DFT results

CoTi2O5 (cobalt dititanate) (space group Cmcm, no. 63), (023) surface plane | r²SCAN+U | IP: 6.28 eV
ScCl3 (space group P-31m), (10-10) surface | r²SCAN | IP: 8.67 eV
stannite copper magnesium tin sulfide(001) | r²SCAN | IP: 5.13 eV
inverse spinel diiron nickel tetraoxide(110) (space group P4122, no. 91) | r²SCAN+U+rVV10 | IP: 5.54 eV
Zn2VO4(110) (space group P4122, no. 91) | r²SCAN | IP: 4.64 eV
BaPb(BO3)2(10-14) (space group R-3, no. 148) | r²SCAN | IP: 6.05 eV
AgZnPO4 (silver zinc phosphate) (space group P21/c, no. 14), (10-2) surface plane | r²SCAN | IP: 6.39 eV
Ca7MnV8O16 (space group C2), (10-1) surface | r²SCAN | IP: 2.20 eV
CaSc2O4 (calcium scandium oxide) (space group Pnma, no. 62), (001) surface plane | r²SCAN | IP: 5.97 eV
Gd3YO6(111) (space group Ia-3, no. 206) | r²SCAN+rVV10 | IP: 5.47 eV
alpha-lithium aluminium oxide(10-14) (space group R-3m, no. 166) | r²SCAN+rVV10 | IP: 6.21 eV
Mg4Mo2O9(114) (space group C2/c, no. 15) | r²SCAN | IP: 4.50 eV
ordered BiTe0.5S2.5(110) (space group Cmcm, no. 63) | r²SCAN+rVV10 | IP: 5.97 eV
Na3Ag3W2O6F6 (space group R-3), (0001) surface | r²SCAN+rVV10 | IP: 5.48 eV
stibnite diantimony trisulfide(100) | r²SCAN+rVV10 | IP: 5.70 eV
AcAs5 (space group P21/m), (100) surface | r²SCAN | IP: 4.00 eV